A Cd substitutional on Ga (Cd_{Ga}) in AgCu2GaS4 [No. 31] (1 of 4 replaced) was studied in PBEsol, where its electronic density of states near the Fermi level (within about 0.4 eV) equals 0.639 states/eV per atom. Within r2SCAN+SOC, Ge substituting for Si (site 1 of 3) in NbTi5Si6 [Immm] (1 in 12) (remark: doubtful: it includes the strain energy of another functional's geometry) is found to have an energy of substitution of 0.20 eV. TaNb3N4O4 [Cm] was studied in MACE-MPA-0 (machine-learned potential), where its VRH shear modulus G equals 56.93 GPa, its VRH Young's modulus equals 155.4 GPa, its highest zone-center phonon frequency of the computed cell equals 880.6 1/cm, its formation energy referenced to the C2/m phases of TaNO and NbNO equals -2.497 meV per atom, its polycrystalline Poisson's ratio ν (Hill average) equals 0.365 and its isotropic aggregate VP equals 6.852 km/s. YNb2O6 (010) [No. 12] (t_film = 7.6 Å) was studied in PBEsol, where its surface energy equals 0.83 J/m². LaNiCu2 [No. 2] was studied in HSEsol, where its electronic density of states near the Fermi level (within about 0.2 eV) equals 0.390 states/eV per atom. Ag4SnBi [No. 216] was studied in LDA, where its electronic density of states near the Fermi level (within about 0.4 eV) equals 0.330 states/eV per atom. Pb3Hg3SeTe2S3 [No. 8] was studied in LDA (remark: doubtful: it includes the strain energy of another functional's geometry), where its formation energy per atom equals -0.30 eV/atom. An Au substitutional on Ag (Au_{Ag}) (site 3 of 3) in Ca2Ag4ZnAl3 [No. 115] (1 of 16 replaced) was studied in PBEsol, where its electronic density of states near the Fermi level (within about 0.4 eV) equals 0.491 states/eV per atom. A (100) film of BaCaZn (about 14 Å thick (on the ordered crystal's own axes), with Sr for the outermost Ca) was studied in PBEsol, where its mean NN distance equals 3.205 Å, its vertical height h between the lowest and highest atoms equals 11.82 Å and its distance from a substituted site to the nearest host atom in the film equals 3.194 Å. Within LDA, CaAl2Si2-type BaMg2As2 (11-20) (t_film = 6.7 Å) (remark: doubtful: it includes the strain energy of another functional's geometry) is found to have a surface energy of 0.91 J/m². Ta2Nb5 (110) [No. 139] (t_film = 9.3 Å) was studied in r2SCAN, where its electronic density of states near the Fermi level (within about 0.2 eV) equals 1.306 states/eV per atom. Within HSE06, a (0001) film of Li (about 15 Å thick, with Ag for the outermost Li) is found to have an electronic density of states near the Fermi level (within about 0.2 eV) of 0.307 states/eV per atom. Within r2SCAN+D3(BJ)-ATM, a neutral Sb vacancy defect (Vac_{Sb}) (next to 2 Al and 2 In) in ordered In0.75Al0.25Sb [No. 38] (32-atom host supercell, chemical potentials taken from the elemental phases) is found to have a ΔEf of 3.14 eV. Within optB88-vdW, the (11-20) surface of HfTi2MoN4 [P-3m1] (4.4 Å film) is found to have an electronic density of states near the Fermi level (within about 0.2 eV) of 0.799 states/eV per atom. SrMgSn (010) [No. 62] (t_film = 4.9 Å) was studied in r2SCAN, where its mean NN distance equals 3.012 Å, its geometric slab thickness excluding atomic radii equals 2.478 Å and its minimum interatomic distance equals 2.894 Å. Within GFN1-xTB (tight binding), Pb6STeSe4 [No. 8] is found to have a highest zone-center phonon frequency of the computed cell of 253.8 1/cm and a formation energy referenced to the C2/m phases of Pb6STe5 and Pb6SSe5 of -5.295 meV per atom. A (11-20) film of MgScIr2Ga2 (about 9 Å thick, with Ge for the outermost Ga) was studied in HISS (remark: doubtful), where its vacuum work function equals 4.49 eV. RbInP (010) [No. 12] (t_film = 10.4 Å) was studied in HSE06, where its surface energy equals 0.45 J/m². A neutral C vacancy (site 4 of 5) in Zr2Ta4C5Si [Pm] (24-atom cell, from the pure elements) was studied in AM05 (remark: doubtful: it includes the strain energy of another functional's geometry), where its ΔEf equals 1.65 eV. Within PBEsol, Hf2TiSiC4 (11-20) [No. 156] (t_film = 8.5 Å) is found to have a conduction band minimum below the vacuum level of 2.91 eV. Within mBEEF, Na [No. 229] is found to have an electronic density of states near the Fermi level (within about 0.2 eV) of 0.459 states/eV per atom and a Fermi velocity averaged over the Fermi surface of 10.88 10⁵ m/s. Within revPBE0, an As substitutional on S (As_{S}) (site 2 of 2) in ordered CuBS1.5Se0.5 [No. 5] (1 of 12 replaced) is found to have a theoretical HOMO-LUMO energy gap ΔEHL of 1.604 eV, a cell spin magnetic moment of 1 μ_B and a highest spin moment of any atom of 0.196 μ_B. Hf4VGa3 [I4/mcm] was studied in SevenNet-0 (machine-learned potential) (remark: without LO-TO splitting), where its highest phonon wavenumber at q = 0 (without LO–TO splitting) equals 226 1/cm. Within HSE06, an In substitutional on Ti (In_{Ti}) in Ti2GaN [No. 194] (1 of 16 replaced) is found to have an electronic density of states near the Fermi level (within about 0.4 eV) of 0.323 states/eV per atom.